Crystal, Symmetry, Method, Result
orthorhombic InAg6Ca5, Immm, DFT (r2SCAN), ΔE_f -0.27 eV atom⁻¹
orthorhombic BeMgO2, Pna2_1, DFT (r2SCAN), O 2p PDOS per atom integrated over occupied states 5.2; O 2p-band center vs. VBM (occupied states) -1.90 eV
tetragonal ZnNi5Sc4, P4/mmm, DFT (r2SCAN), CIE L* 69; CIELAB a* 4; b* 0.00; CIELAB chroma C* 4
Mg2PdAg, P4/mmm, DFT (r2SCAN), plasma energy 8.01 eV; √⟨v_F²⟩ 11.4 ×10⁵ m/s; ρ_0 × λ 8.93 ×10⁻¹⁶ Ω m²; minimum plasma energy ħω_p 8.00 eV; max. plasma freq. 8.03 eV; best-axis ρλ 8.74 ×10⁻¹⁶ Ω m²